First-principles data

Crystal  Space group  Theory  Result
CaNi<sub>2</sub>F<sub>6</sub>  #162  r2SCAN+U  Ni quadrupolar coupling magnitude 0.809 MHz; highest Ni NQR frequency 0.404 MHz; F-site V<sub>zz</sub> -6.72 ×10²¹ V/m²; electric field gradient asymmetry η at the fluorine nucleus 0.15
RbNaAgSb  #11  r2SCAN+rVV10  Na quadrupolar coupling magnitude 1.29 MHz; highest Na NQR frequency 0.648 MHz; Ag-site V<sub>zz</sub> -18.9 ×10²¹ V/m²; electric field gradient asymmetry η at the silver nucleus 0.37; Sb-site V<sub>zz</sub> 7.92 ×10²¹ V/m²; electric field gradient asymmetry η at the antimony nucleus 0.96
SrCu2Ga5  Immm  r2SCAN  Cu quadrupolar coupling magnitude 5.92 MHz; highest Cu NQR frequency 3.01 MHz
HfPd<sub>9</sub>Sb<sub>2</sub>  #123  r2SCAN  Sb quadrupolar coupling magnitude 44.0 MHz; highest Sb NQR frequency 13.2 MHz